formula, symmetry, system, theory, work function φ [eV]
FeB-type hafnium monosilicide, -, "(1 0 0) facet, 3.4 Å thick", r²SCAN, 3.02
yttrium nickel borocarbide (YNi2B2C), "I4/mmm, tetragonal", "(1 0 0) facet, 3.5 Å thick", GGA-PBEsol, 4.40